LAK on r2SCAN geometries gives an H atom (neighbours Zn at 1.74 Å (which has 4 O), In at 1.94 Å (4 O); nearest O at 2.72 and 2.81 Å) at an O vacancy holding one H (charge 0; as H on metal; the missing O was bonded to 2 In, 1 Ga and 1 Zn; nearest metals Zn at 1.9 Å, Ga at 2.0 Å, In at 2.5 Å, In at 3.0 Å and In at 3.6 Å) in a-InGaZnO (In:Ga:Zn = 3:2:1) (remark: a learned potential made the glass; it may ionize in a larger cell; this form is never the stable one in HSE06) a site-projected s spin magnetisation (PAW sphere) of 0.022 electrons.
DFT-r2SCAN predicts that an In atom (neighbours O at 2.04, 2.07, 2.09, 2.11 and 2.34 Å; nearest metal Zn at 3.04 Å; 3.65 Å from the defect) at an O vacancy holding one H (charge 0; as H on metal; the missing O was bonded to 1 In and 2 Ga; nearest metals Ga at 1.8 Å, Ga at 2.2 Å, In at 2.4 Å, In at 3.2 Å and In at 3.7 Å) in amorphous InGaZnO4 generated with a cooling rate of 3 K/ps (remark: a learned potential made the glass; it may ionize in a larger cell; this form is never the stable one in HSE06) has a site-projected s spin magnetisation (PAW sphere) of 0.006 electrons, a p component of the local spin magnetization in the PAW sphere of 0.001 electrons and an on-site d spin population (PAW sphere) of 0.000 electrons.
LAK on r2SCAN geometries predicts that a Zn atom (neighbours O at 1.96, 1.97 and 2.22 Å; nearest metal Zn at 2.60 Å; 2.19 Å from the defect) with the most spin in its sphere at an O vacancy holding one H (charge 0; as H on metal; the missing O was bonded to 4 Zn; nearest metals Zn at 1.9 Å, Zn at 1.9 Å, Zn at 2.2 Å, Zn at 2.7 Å and Zn at 2.9 Å) in amorphous Ga-Zn oxide (Ga:Zn = 1:5) (remark: a learned potential made the glass; it may ionize in a larger cell; this form is never the stable one in HSE06) has a site-projected s spin magnetisation (PAW sphere) of 0.080 electrons, a p component of the local spin magnetization in the PAW sphere of 0.057 electrons and an on-site d spin population (PAW sphere) of 0.005 electrons.
LAK on r2SCAN geometries predicts that an O atom (neighbours Ga at 1.80 Å (which has 4 O), Ga at 1.95 Å (5 O), Ga at 2.12 Å (4 O); 2.65 Å from the defect) at an O vacancy holding one H (charge 0; as H on metal; the missing O was bonded to 1 In and 2 Ga; nearest metals Ga at 1.8 Å, Ga at 2.2 Å, In at 2.2 Å, Ga at 2.9 Å and Ga at 3.3 Å) in a-In-Ga-O (cation ratio In:Ga = 1:5) (remark: a learned potential made the glass; it may ionize in a larger cell; this form is never the stable one in HSE06) has a site-projected s spin magnetisation (PAW sphere) of 0.004 electrons and a p component of the local spin magnetization in the PAW sphere of 0.037 electrons.
LAK on r2SCAN geometries gives a Zn atom (neighbours O at 1.97, 2.00 and 2.02 Å; nearest metal Zn at 2.72 Å; 1.91 Å from the defect) with the most spin in its sphere at an O vacancy with one H 2.1 Å away (charge 0; as H on metal; the missing O was bonded to 4 Zn; the metals nearest to the vacant site are Zn at 1.9 Å, Zn at 2.0 Å, Zn at 2.1 Å, Zn at 2.4 Å and Zn at 2.7 Å) in a-In-Zn-O (cation ratio In:Zn = 1:5) (remark: a learned potential made the glass; it may ionize in a larger cell; this form is never the stable one in HSE06) a site-projected s spin magnetisation (PAW sphere) of 0.072 electrons, a p component of the local spin magnetization in the PAW sphere of 0.054 electrons and an on-site d spin population (PAW sphere) of -0.003 electrons.
LAK on r2SCAN geometries gives an O atom (neighbours Ga at 1.83 Å (which has 3 O), Ga at 1.89 Å (3 O), Ga at 2.01 Å (6 O); 2.16 Å from the defect) at an O vacancy with one H 2.9 Å away (charge 0; as H on metal; the missing O was bonded to 3 Ga; the metals nearest to the vacant site are Ga at 1.4 Å, Ga at 1.8 Å, Ga at 2.6 Å, Ga at 3.4 Å and Ga at 3.5 Å) in a-Ga2O3 (remark: a learned potential made the glass; this form is never the stable one in HSE06) a site-projected s spin magnetisation (PAW sphere) of 0.005 electrons and a p component of the local spin magnetization in the PAW sphere of 0.069 electrons.
HSE06 on r2SCAN geometries predicts that an In atom (neighbours O at 2.05, 2.06, 2.10, 2.27 and 2.30 Å; nearest metal Ga at 2.90 Å; 3.81 Å from the defect) at an O vacancy (charge +1; the missing O was bonded to 1 In and 2 Ga; nearest metals Ga at 1.6 Å, In at 2.1 Å, Ga at 2.8 Å, In at 3.4 Å and Ga at 3.5 Å) in amorphous In-Ga oxide (In:Ga = 1:1) (remark: a learned potential made the glass) has a site-projected s spin magnetisation (PAW sphere) of 0.003 electrons, a p component of the local spin magnetization in the PAW sphere of 0.001 electrons and an on-site d spin population (PAW sphere) of 0.000 electrons.
DFT-r2SCAN predicts that an O atom (neighbours Ga at 1.86 Å (which has 3 O), Zn at 2.00 Å (4 O), Zn at 2.05 Å (5 O), In at 2.13 Å (5 O); 3.58 Å from the defect) at an O vacancy holding one H (charge 0; as H on metal; the missing O was bonded to 1 In and 2 Ga; nearest metals Ga at 1.7 Å, Ga at 1.9 Å, In at 2.4 Å, Ga at 3.4 Å and Zn at 3.5 Å) in a-InGaZnO (In:Ga:Zn = 1:4:1) (remark: a learned potential made the glass; it may ionize in a larger cell; this form is never the stable one in HSE06) has a site-projected s spin magnetisation (PAW sphere) of 0.008 electrons and a p component of the local spin magnetization in the PAW sphere of 0.042 electrons.